DFT results

formula & space group & system & method & remark & result & observed \\
\hline
YHBrI & P-6m2 & La substituting for Y (site 2 of 2), 1 in 8 & r2SCAN+rVV10 & - & calculated largest spacing between adjacent energy levels near the Fermi level 3.407 eV; calculated HOMO-LUMO gap 3.407 eV & - \\
CsGaSe2 & C2 & - & AM05 & - & calculated largest spacing between adjacent energy levels near the Fermi level 2.618 eV; calculated HOMO-LUMO gap 2.618 eV & - \\
BeO & Pm$\bar{3}$n, no. 223 & $\mathrm{O_{i}}^{×}$, 48-atom cell & LAK & - & calculated largest spacing between adjacent energy levels near the Fermi level 5.705 eV; calculated HOMO-LUMO gap 5.705 eV & undoped BeO (P63mc): band gap = 10.6 eV \\
Al$_2$B$_5$N$_7$ & Cm, no. 8 & - & GW (G0W0@r2SCAN) & - & calculated largest spacing between adjacent energy levels near the Fermi level 3.382 eV; calculated HOMO-LUMO gap 3.382 eV & - \\
Cd$_3$ZnSe$_2$Te$_2$ & Pm, no. 6 & $\mathrm{Al_{Cd}}$ (site 2 of 3), 1 in 12 & HSE & - & calculated largest spacing between adjacent energy levels near the Fermi level 1.183 eV; calculated HOMO-LUMO gap 0.000 eV & - \\
MnZn2WO6 & R3 & - & DD-PBE0 & not the ground state & calculated largest spacing between adjacent energy levels near the Fermi level 2.176 eV; calculated HOMO-LUMO gap 2.176 eV; max. atomic spin moment m$_s$ 4.264 Bohr magnetons & - \\
Sr$_3$P$_2$ & P$\bar{3}$m1, no. 164 & $\mathrm{Vac_{Sr}}^{×}$ (12-fold site), 30-atom cell & HSE & doubtful: the moment doesn't fit the electron count, so bands are partly filled on this k-mesh & calculated largest spacing between adjacent energy levels near the Fermi level 0.937 eV; calculated HOMO-LUMO gap 0.000 eV; net magnetic moment of the simulation cell (spin only) 1.5 Bohr magnetons; max. atomic spin moment m$_s$ 0.116 Bohr magnetons & - \\
Ca$_4$LaB$_3$O$_{10}$ & Cm, no. 8 & $\mathrm{S_{O}}$ (site 2 of 6), 3.33% S & PBE0+SOC & - & calculated largest spacing between adjacent energy levels near the Fermi level 6.484 eV; calculated HOMO-LUMO gap 6.484 eV & - \\